Calculated properties

According to r2SCAN+rVV10, BaTe<sub>2</sub>Tl<sub>2</sub> [R-3m] has a ρ of 6.97 g/cc, a formation energy with respect to competing phases of 19 meV per atom and a cohesive energy E<sub>c</sub> of 3.42 eV per atom.
In experiments on Ba3MnNb2O9 (P-3m1), the density is 6.337 g/cm³ (perovskite, theoretical density from lattice constants). According to DFT-PBE, Ba<sub>3</sub>MnNb<sub>2</sub>O<sub>9</sub> [P-3m1] has a ρ of 6.18 g/cc, a formation energy with respect to competing phases of -5 meV per atom and a cohesive energy E<sub>c</sub> of 6.18 eV per atom.
At the DFT-PBE level, B<sub>10</sub>Er<sub>3</sub>Mo<sub>2</sub> [P6/mmm] shows a ρ of 8.65 g/cc, a formation energy with respect to competing phases of 61 meV per atom and a total density of states (TDOS) at E<sub>F</sub> of 0.23 per eV per atom.
At the r2SCAN+rVV10 level, Be<sub>4</sub>P<sub>2</sub>Se [I-4m2] shows a ρ of 2.96 g/cc, a formation energy with respect to competing phases of 8 meV per atom and a cohesive energy E<sub>c</sub> of 4.12 eV per atom.
According to r2SCAN+rVV10, S<sub>3</sub>SeSr<sub>4</sub> [C2/m] has a ρ of 3.90 g/cc, a formation energy with respect to competing phases of 5 meV per atom and a cohesive energy E<sub>c</sub> of 4.92 eV per atom.
At the r2SCAN+rVV10 level, Ge<sub>2</sub>Hg<sub>3</sub>Se<sub>8</sub>Tl<sub>2</sub> [C2] shows a ρ of 6.95 g/cc, a formation energy with respect to competing phases of -3 meV per atom and a cohesive energy E<sub>c</sub> of 2.79 eV per atom.
At the DFT (r2SCAN) level, Fr<sub>4</sub>S<sub>5</sub>Sn<sub>2</sub> [Cm] shows a ρ of 4.73 g/cc and a formation energy with respect to competing phases of 13 meV per atom.
At the DFT (r2SCAN) level, AgIn<sub>2</sub>LiTe<sub>4</sub> [I-4] shows a ρ of 5.26 g/cc, a formation energy with respect to competing phases of 0 meV per atom and a cohesive energy E<sub>c</sub> of 2.87 eV per atom.
At the DFT (r2SCAN) level, Pt<sub>2</sub>TlY [Pmma] shows a ρ of 13.17 g/cc, a formation energy with respect to competing phases of 91 meV per atom, a cohesive energy E<sub>c</sub> of 5.21 eV per atom and a total density of states (TDOS) at E<sub>F</sub> of 0.47 per eV per atom.
As measured, ClNaO4 (Cmcm) has a density of 2.52 g/cm³ (298 K) and a cohesive energy of 2.818 eV per atom. At the DFT (r2SCAN) level, anhydrite-type ClNaO<sub>4</sub> shows a ρ of 2.57 g/cc and a cohesive energy E<sub>c</sub> of 2.94 eV per atom.
According to DFT (r2SCAN), Ir<sub>3</sub>LiY<sub>2</sub> [P6<sub>3</sub>/mmc] has a ρ of 12.11 g/cc, a cohesive energy E<sub>c</sub> of 5.88 eV per atom and a total density of states (TDOS) at E<sub>F</sub> of 0.643 per eV per atom.
According to DFT-PBE, C<sub>8</sub>Ge<sub>2</sub>U<sub>9</sub> [I4/mmm] has a ρ of 13.11 g/cc, a formation energy with respect to competing phases of 34 meV per atom, a cohesive energy E<sub>c</sub> of 6.80 eV per atom and a total density of states (TDOS) at E<sub>F</sub> of 1.78 per eV per atom.
At the r2SCAN+rVV10 level, KPb<sub>2</sub>S<sub>3</sub>Tl [P2<sub>1</sub>/m] shows a ρ of 6.22 g/cc and a cohesive energy E<sub>c</sub> of 3.43 eV per atom.
According to DFT-PBEsol, GaH<sub>6</sub>LiNa<sub>2</sub> [Fm-3m] has a ρ of 2.19 g/cc.
At the DFT-PBE level, F<sub>4</sub>STb<sub>2</sub> [R-3m] shows a ρ of 7.12 g/cc and a formation energy with respect to competing phases of 42 meV per atom.
According to DFT (r2SCAN), Al<sub>3</sub>Dy<sub>2</sub>Si<sub>2</sub> [C2/m] has a ρ of 5.81 g/cc, a formation energy with respect to competing phases of -6 meV per atom and a total density of states (TDOS) at E<sub>F</sub> of 0.29 per eV per atom.